DFT results

compound	symmetry	case	method	remark	theoretical smallest direct gap [eV]	experiment
C1 Cs1 N5 O2	Cc	in the unit cell of RbCN5O2	GW (G0W0@PBE)	-	6.186	-
Ca1 Se5 Sn4	R-3m	[0001]–[11-20] shear strain: +3.6%	AM05	doubtful: the gap is so narrow that the bands may be crossed or inverted	0.042	-
Cd1 Cs1 N3 O6	R3	-	PBEsol	-	2.283	-
2H-SiC	P63mc	-	PBEsol	-	3.838	SiC (3C, F-43m): smallest direct gap = 6.0 eV (298 K)